According to r2SCAN+U shifted to the HSE06 gap, FeGe2O4 (P4122) has a calculated offset of the absorption onset above the band gap of 0.47 eV, a direct absorption edge (α = 10 μm⁻¹) of 3.30 eV, an α_direct at λ = 589 nm of 0.00 per μm and a limiting efficiency of a 0.5-micrometre-thick solar cell based on the direct absorption spectrum of 4.4 %.
At the r²SCAN level, Ag8In4Ga (Pmm2) shows a ratio of absorption cross-section to particle volume for a small sphere suspended in water at wavelengths of 400 to 700 nm of 13 μm²/μm³ and a ratio of absorption cross-section to particle volume for a small sphere suspended in water at wavelengths of 700 to 1350 nm of 1.7 μm²/μm³.
At the r2SCAN+rVV10 level, BaTe2 (Pnma) shows a dE_g/dP of 8.1 meV/GPa, a calculated dE_g/d ln V of -0.30 eV, a calculated direct-gap volume deformation potential aV of -0.60 eV and a K of 36.9 GPa.
According to r²SCAN, NaGeS2 (P2/m) has a Ge 4s orbital occupancy per atom of 1.3, a centre of gravity of the occupied Ge 4s states with respect to the top of the valence band of -9.56 eV, a Ge 4p orbital occupancy per atom of 2.3, a S 3p orbital occupancy per atom of 4.7 and a centre of gravity of the occupied S 3p states with respect to the top of the valence band of -2.28 eV.
At the r²SCAN level, CaPtF6 (R-3) shows a calculated direct band gap with SOC of 3.05 eV.
At the r²SCAN level, V6PdSn (Pm-3) shows a plasma frequency ωp of 1.79 eV, a r.m.s. Fermi speed of 1.23 ×10⁵ m/s and a bulk resistivity × electron mean free path of 20.6 ×10⁻¹⁶ Ω m².
At the r²SCAN level, BaZn2AlSn (I4mm) shows a mean atoms-in-molecules (AIM) basin volume for Ba of 27.0 Å³, a mean atoms-in-molecules (AIM) basin volume for Zn of 21.6 Å³, a mean atoms-in-molecules (AIM) basin volume for Al of 17.7 Å³ and a mean atoms-in-molecules (AIM) basin volume for Sn of 32.8 Å³.
According to r²SCAN, Ba3Sr3Ca8 (C2/m) has a net magnetization of 0.06 Bohr magnetons per atom.
At the HSE06 level, Li3CrU3S8 (R-3m) shows a calculated band gap of 0.00 eV.
At the r²SCAN level, Ru2CrGa (Fm-3m) shows an enthalpy of formation of -0.21 eV per atom.
According to r²SCAN, Y2MnZnC (P4/mmm) has a ρλ figure of merit along the worst transport axis of 24.3 ×10⁻¹⁶ Ω m².
According to r²SCAN, YbZn3O4 (Cmmm) has an enthalpy of formation of -1.89 eV per atom.
According to r2SCAN+rVV10, Ag3(CO3)2 (P-1) has an energy above the hull (EAH) of 25 meV per atom, a cohesive energy of 4.70 eV per atom and a crystallographic density Dx of 5.32 g/cm3.
At the r²SCAN level, Ca2CuAu4Ga3 (P-4m2) shows a bare intraband plasma frequency ħω_p of 5.61 eV, a minimum unscreened ħω_p over polarizations of 4.72 eV, an energy of the lowest plasmon mode of 11.17 eV, a Q_LSP (−ε′/ε″) at 633 nm of 0.99, a solar absorptivity of the opaque material of 28 % and a daylight transmittance of a 10 nm film of 32 %.
At the r²SCAN level, Li2MgIr (P-43m) shows a bulk modulus B of 66 GPa.
At the r2SCAN+rVV10 level, LaY2ScTe4 (P2/m) shows an Im ε_inter at ħω = 3 eV of 2.8 and an Im ε_inter at ħω = 5 eV of 8.6.